Computed values

RPBE on rescaled rev-vdW-DF2 geometries gives S in place of one Si atom 1.9 Å below the Co/Si-terminated CoSi2(110) surface (remark: the same calculation in rev-vdW-DF2 missed its lab check on pure metals) an energy to replace one silicon atom with sulfur, using gaseous H<sub>2</sub>S minus H<sub>2</sub> as the source and solid silicon as the sink of 1.50 eV and a seg. energy (ref. like site at depth 3.8 Å, negative favors this site) of 0.15 eV. harmonic transition-state theory on optB88-vdW//rev-vdW-DF2 gives the reaction Cu(P(CH3)3)(Cp)* → Cu(P(CH3)3)* + (Cp)* on Al/Cu-terminated θ-CuAl2(101) (remark: the same calculation in rev-vdW-DF2 missed its lab check on barriers; the saddle has no imaginary mode on a rigid slab) a log10 of the backward rate constant in site⁻¹ s⁻¹ at 300 °C and unit coverages of 4.7 and a log10 of the reaction probability per gas-surface collision at 300 °C of 0.0.